* HfMn2Ga5 (C2/m), Ta_Hf defect, 1 in 4: r2SCAN+rVV10 (remark: doubtful: it includes the strain energy of another functional's geometry) ΔE_sub 1.2 eV